Computed values

Crystal & Space group & Case & Functional & Remark & Principal ⁷⁷Se hyperfine value (smallest in size) [MHz] & Principal ⁷⁷Se hyperfine value (middle in size) [MHz] & Principal ⁷⁷Se hyperfine value (largest in size) [MHz] \\
\hline
β-gallium oxide & - & substitutional Se on the O site, charge +3, spin 1/2, on the O site with 3 Ga at a mean 1.91 Å, about C1 symmetry, nucleus: Se with 1 O at 1.78 Å and 3 Ga at 2.51 to 2.89 Å, part of the defect and with the most spin & hybrid DFT (HSE06) & this charge is never the stable one; the isotropic part lacks core polarization; in a test radical the isotropic part was over 25% off the all-electron value & -309 & -316 & 770 \\
alpha-Al2O3 & R-3c & Se on O's site, charge +1, spin 1/2, about C2 symmetry, nucleus: Se with 4 Al at 2.18 to 2.33 Å, part of the defect and with the most spin & hybrid DFT (HSE06) & this charge is never the stable one; the isotropic part lacks core polarization; in a test radical the isotropic part was over 25% off the all-electron value & -353 & -357 & 804 \\